Simulation summary

- fcc palladium(111)/paraelectric barium aluminate (0001) junction: r²SCAN+rVV10 (remark: this method failed a lab check: work of separation) interfacial work of separation 1.39 J/m^2
- Cu3Au-type PaIr3(100)/fcc copper(100) junction: r²SCAN+rVV10 interfacial work of separation 4.00 J/m^2, minimum atom–atom distance between film and substrate 2.52 Å, work function difference (PaIr3 minus Cu) 0.200 eV
- cubic boron arsenide (110)/cubic lead selenide (100) junction: r²SCAN+rVV10 interfacial work of separation 0.347 J/m^2, minimum atom–atom distance between film and substrate 2.07 Å, interface dipole barrier 0.470 eV
- cubic strontium sulfide (100) on top of orthorhombic cesium peroxide (013): r²SCAN+rVV10 with HSE06 band edges ΔEv (SrS relative to CsO) -2.63 eV, ΔEc (SrS relative to CsO) -2.44 eV
- cubic tantalum carbide (100)/cubic ScPt(110) junction: r²SCAN+rVV10 interfacial work of separation 2.78 J/m^2, minimum atom–atom distance between film and substrate 2.30 Å, work function difference (TaC minus ScPt) 0.0871 eV
- monoclinic Pt5Se4(001)/trigonal titanium diselenide (0001) junction: r²SCAN+rVV10 interfacial work of separation 0.491 J/m^2, minimum atom–atom distance between film and substrate 2.68 Å, work function difference (Pt5Se4 minus TiSe2) -0.168 eV
- AlSb0.5As0.5/GaSb0.5As0.5 heterostructure, coherently strained to (001)-oriented InP: HSE06 with spin–orbit coupling ΔEc (GaSb0.5As0.5 relative to AlSb0.5As0.5) -0.377 eV, ΔEv (AlSb0.5As0.5 relative to GaSb0.5As0.5) -0.448 eV, calculated band gap Eg of AlSb0.5As0.5 1.57 eV, calculated band gap Eg of GaSb0.5As0.5 0.741 eV
- Hf9W4B (P6_3/mmc, No. 194): DFT (r2SCAN) shear modulus 77 GPa, Young's modulus 199 GPa
- MoTeS/bismuth oxyiodide vdW heterojunction: r²SCAN+rVV10 with HSE06 band edges ΔEc (MoTeS relative to BiOI) 0.0449 eV
- cubic silicon(111)/rhombohedral gallium oxide (0001) junction: r²SCAN+rVV10 interfacial work of separation 1.68 J/m^2, minimum atom–atom distance between film and substrate 1.74 Å, interface dipole barrier 1.60 eV
- tetragonal Ca4Sb2O(001) on top of cubic strontium telluride (100): r²SCAN+rVV10 with HSE06 band edges ΔEv (Ca4Sb2O relative to SrTe) 0.713 eV, ΔEc (Ca4Sb2O relative to SrTe) -0.120 eV
- PtTeSe/W0.75Mo0.25Te2 vdW heterojunction: r²SCAN+rVV10 interlayer binding energy 16.8 meV Å⁻², vertical distance between the layers 3.59 Å, interfacial dipole step ΔV 0.335 eV
- rhombohedral NaHoS2(10-14) on top of orthorhombic antimony trisulfide (100): r²SCAN+rVV10 with HSE06 band edges (remark: 4f levels left out) ΔEv (NaHoS2 relative to Sb2S3) 0.0741 eV, ΔEc (NaHoS2 relative to Sb2S3) 1.40 eV
- Pnma CaTiO3(010) on I-4 Cu2ZnSnS4(100): r²SCAN+rVV10 with HSE06 band edges ΔEv (CaTiO3 relative to Cu2ZnSnS4) -1.52 eV, ΔEc (CaTiO3 relative to Cu2ZnSnS4) 1.08 eV
- tetragonal Cu2CdSiTe4(001) on top of cubic silicon(100): r²SCAN+rVV10 with HSE06 band edges ΔEv (Cu2CdSiTe4 relative to Si) 0.466 eV, ΔEc (Cu2CdSiTe4 relative to Si) 0.490 eV
- Au(111) on AlF3(10−10) (rhombohedral trifluoride structure): r²SCAN+rVV10 with HSE06 band edges n-type Schottky barrier 3.03 eV